Calculated properties

Task: estimate the r²SCAN result for B₂Co₂MnMo [P2₁/m].
Answer: maximum on-site magnetic moment 3.09 Bohr magnetons, magnetisation μ0M 0.00 T, abs((N_↑ − N_↓)/(N_↑ + N_↓)) at EF 0.00 % and magnetic energy difference ΔE = E_other − EFM (lowest-energy other order) -104 meV per magnetic atom